Q: What does a learned potential, on slabs that it relaxed and DFT didn't give for Nb5Te2Tl2 (space group I4/mmm)?
A: The weighted surface energy ⟨γ⟩ from the Wulff construction (slabs optimised with an ML potential, not with DFT) is 0.72 J/m², the Wulff area fraction of the main facet family from slabs relaxed with a machine-learning potential but not with DFT is 58 %, the flatness of the equilibrium crystal shape from slabs relaxed with a machine-learning potential rather than DFT is 3.04, the elongation of the equilibrium crystal shape from slabs relaxed with a machine-learned potential rather than DFT is 1 and the sphericity of the equilibrium crystal shape from slabs relaxed with a machine-learning potential rather than DFT is 0.74.

Task: estimate the a learned potential, on slabs that it relaxed and DFT didn't result for Bi4Mn4Ni (space group P4/mcc).
Answer: weighted surface energy ⟨γ⟩ from the Wulff construction (slabs optimised with an ML potential, not with DFT) 0.26 J/m², Wulff area fraction of the main facet family from slabs relaxed with a machine-learning potential but not with DFT 77 %, flatness of the equilibrium crystal shape from slabs relaxed with a machine-learning potential rather than DFT 1, elongation of the equilibrium crystal shape from slabs relaxed with a machine-learned potential rather than DFT 3.97 and sphericity of the equilibrium crystal shape from slabs relaxed with a machine-learning potential rather than DFT 0.72